Calculated properties

formula, space group, system, theory, remark, result
(101) surface of α-cristobalite SiO2 with 4.9 Q³ silanols/nm², -, "band of the antisymmetric Si-O stretch of O bonded to two Si (one mode per cell) at the reacting site before the step O-SiMe3* + MgCp2 → O-Mg(C5H5)* + Si(C5H5)Me3 (earlier: SiMe3(NMe2) binds at O-H and loses NMe2 as HNMe2), 1.6 nm² surface cell", r2SCAN+rVV10, -, mean length of the stretching bonds 1.626 Å; Cartesian force constant between the bond's two atoms (along the bond) 25.6 eV/Å²
SiCl4 adsorbed on Si-terminated C54-TiSi2(111) precovered with 3.3 (Cp) per nm², -, supercell area of 1.82 nm², rev-vdW-DF2, -, net Bader charge on the adsorbate -0.01 e; work function change on adsorption -0.05 eV; highest harmonic wavenumber of the adsorbate 591 cm-1
CaF2 (calcium fluoride), #225, "complex formed by calcium-site lanthanum and calcium-site lanthanum, minimum-energy configuration at every charge state", HSE06 hybrid DFT, not checked against measurements, "relaxation volume (charge +1, Fermi level at the valence band top) 21.0 Å³; relaxation volume (charge +1, Fermi level at the conduction band bottom) 33.2 Å³"
amorphous In-Ga-Zn oxide (In:Ga:Zn = 3:2:1), -, "In atom (bonded to 6 O; 2.82 Å from the defect) at interstitial H (charge -1; as H on metal; nearest metals In at 1.9 Å, In at 2.2 Å, In at 2.7 Å, In at 2.8 Å and Ga at 2.9 Å)", r2SCAN meta-GGA, "such values missed their lab check, which had only other elements; a learned potential made the glass; usually not the lowest form at this charge", quadrupole coupling C_Q of ¹¹⁵In 202 MHz; field-gradient asymmetry η 0.72
wurtzite gallium nitride, -, "complex formed by nitrogen-site phosphorus and a nitrogen self-interstitial, charge 0, spin 1/2, about Cs symmetry, nucleus: P with 1 N at 1.61 Å and 4 Ga at 2.17 to 2.67 Å, part of the defect and with the most spin", HSE06 hybrid DFT, -, net spin on the atom (in its Voronoi cell) 0.596 electrons; net s spin on the atom (in its PAW sphere) 0.013 electrons; net p spin on the atom (in its PAW sphere) 0.318 electrons; net d spin on the atom (in its PAW sphere) 0.008 electrons
body-centered tetragonal niobium dioxide, #88, "oxygen-site phosphorus, 16f Wyckoff site, 3 Nb neighbours at a mean 2.04 Å, elemental reservoirs", HSE06 hybrid DFT, a lower state may be missing; not checked against measurements, formation energy with Fermi level in mid gap 6.05 eV; most stable charge with Fermi level in mid gap 1 e; formation energy with Fermi level at valence band top (charge +1) 5.30 eV; formation energy with Fermi level at valence band top (charge -1) 7.45 eV
MgO(111) bearing 13.1 bridging OH per nm², -, "band of the antisymmetric deformation of CH3 bonded to N (12 modes per cell) at the reacting site after the step O-H* + Hf(NMe2)4 → O-Hf(NMe2)3* + HNMe2, 0.9 nm² surface cell", DFT (PBEsol), "not checked against measurements; the product may have lower forms; rough, from few k-points", "infrared intensity (per cell, summed over both in-plane directions) 92 km/mol"
InGaZnO4, P2/m, "W on In's site next to interstitial O, with its cations ordered, on the In site with 6 O neighbours at a mean 2.19 Å, net spin 1 μB at charge +2 and 0 μB at charge +1, in a metastable form at charge +2", DD-r2SCAN, "one charge is never the lowest (negative U); the carrier changes its orbital on the way; from an extrapolated curve; such barriers missed their lab check, and real ones can be far lower", classical capture barrier from the configuration-coordinate curves (hole capture at charge +1) 0.03 eV